Calculated properties

At the r2SCAN with HSE06 band edges level, CuAl on Si(110) (remark: this method failed its lab check) shows an n-SBH of 0.63 eV and a p-SBH of 0.49 eV.
According to r2SCAN+rVV10, W5Si3(110)/GaSb(110) has a shortest film–substrate distance of 2.39 Å and an interfacial dipole energy of 0.30 eV.
At the r2SCAN+rVV10 level, h-BN monolayer/Mg(0001) shows a work per unit area to rigidly separate the interface of 0.206 J/m2, an interfacial spacing of 3.857 Å, a contact work function of 3.906 eV and a change in E_vac after adding the 2D layer of -0.406 eV.
According to r2SCAN+rVV10 with HSE06 band edges, GaP(111)B on a cubic C(111) substrate has a valence band offset Ev(film) − Ev(substrate) of 0.46 eV and a conduction band offset Ec(film) − Ec(substrate) of -2.63 eV.
At the HSE06 level, the Ge-for-Ga or Ge-for-In substitution at the heterointerface of In0.5Ga0.5As on (001)-oriented InP (1.43×10¹⁴ per cm²) shows a segregation energy from bulk InP of -0.19 eV, a segregation energy from bulk In0.5Ga0.5As of 0.02 eV and a partition energy in In0.5Ga0.5As relative to InP of -0.21 eV.
According to r2SCAN+rVV10, the Ru(0001)/Co2Si-type Ni2Si(210) interface has a work of separation of 4.44 J/m2, a work of adhesion (capped at twice the metal surface energy) of 4.44 J/m2, a contact angle (CA) of 68 ° and an interfacial separation of 1.85 Å.
According to HSE06, AgInTe2(110) on an InGaSb2(112) [zincblende (110)] substrate, fit 2 (remark: not checked against measurements) has a valence band offset Ev(film) − Ev(substrate) of -0.54 eV and a conduction band offset Ec(film) − Ec(substrate) of 0.15 eV.
According to r2SCAN+rVV10, P-3m1 Ge2As2Te5(0001) on Fm-3m SrF2(111) has a work of separation of 0.27 J/m2, a shortest film–substrate distance of 3.67 Å and an interfacial dipole energy of -0.06 eV.
At the r2SCAN level, ZrAs on GaN(0001) shows an interface energy E_int of 0.22 J/m2.
According to r2SCAN+rVV10 with HSE06 band edges, Cmcm InBr(111) on P-3m1 Hf2N2S(0001) has a valence band offset Ev(film) − Ev(substrate) of 0.87 eV and a conduction band offset Ec(film) − Ec(substrate) of 0.43 eV.
At the r2SCAN+rVV10 level, cubic La(111)/Cu3PSe4(010) (remark: this method failed a lab check: work of separation) shows a work of separation of 6.37 J/m2.
At the r2SCAN+rVV10 level, antimonene monolayer/CoSi2(111) shows a work per unit area to rigidly separate the interface of 0.428 J/m2, an interfacial spacing of 2.852 Å, a contact work function of 5.022 eV and a change in E_vac after adding the 2D layer of -0.489 eV.
According to r2SCAN+rVV10, Nb5Si3(110)/FeNi3(100) has a work of separation of 4.23 J/m2, a shortest film–substrate distance of 2.25 Å and a contact potential difference Φ(film) − Φ(substrate) of -0.46 eV.
At the HSE06 with spin–orbit coupling level, HgxCd1−xTe (x = 0.3125)/CdTe, pseudomorphic on CdTe(001) shows a conduction band offset Ec(second layer) − Ec(first layer) of 0.405 eV, a valence band offset Ev(first layer) − Ev(second layer) of 0.166 eV, a calculated band gap of the first layer of 0.696 eV and a calculated band gap of the second layer of 1.266 eV.
At the r2SCAN+rVV10 level, La10Si8O3(10-10)/SrNb2O6(101) (remark: this method failed a lab check: work of separation) shows a work of separation of 1.27 J/m2.
According to r2SCAN+rVV10 with HSE06 band edges, WN(10-10) on a ZnAl2Te4(100) substrate (remark: this method failed a lab check: a barrier's change between two metals on one substrate) has an n-SBH of 0.65 eV and a p-SBH of 1.54 eV.